formula  symmetry  system  method  remark  lowest principal value of the saddle's elastic dipole less the ground state's orientation average (positive if it expands the crystal) [eV]  middle principal value of the saddle's elastic dipole less the ground state's orientation average (positive if it expands the crystal) [eV]  highest principal value of the saddle's elastic dipole less the ground state's orientation average (positive if it expands the crystal) [eV]
alpha-quartz silicon(IV) oxide  P3221  diffusion of interstitial He, path: the lowest for long-range travel along one line, charge 0  r2SCAN  a loosely converged saddle; an unconfirmed saddle; not checked against measurements  -2.0  -0.5  2.6